DFT results

Q: What does PBEsol ΔSCF on r2SCAN+rVV10 geometries give for a surface O atom (bonded to Si, and to Hf of the adsorbate; 0.5 Å below the adsorbate-free surface's top heavy atom) beside reacted HfCl4 (split into Cl3Hf (on O) and Cl (on Si)) on amorphous SiO₂ with 4.1 Si-CH₃ groups/nm² (θ = 0.69 nm⁻²) (remark: its lab check passed, but had no case like this; one small patch, and a learned potential made the glass; other products may be lower)?
A: The O 1s binding energy (referenced to the vacuum level of the adsorbate-free surface, calibrated to one measured line) is 536.75 eV and the O 1s chemical shift referenced to the substrate's own O 1s line is -0.56 eV.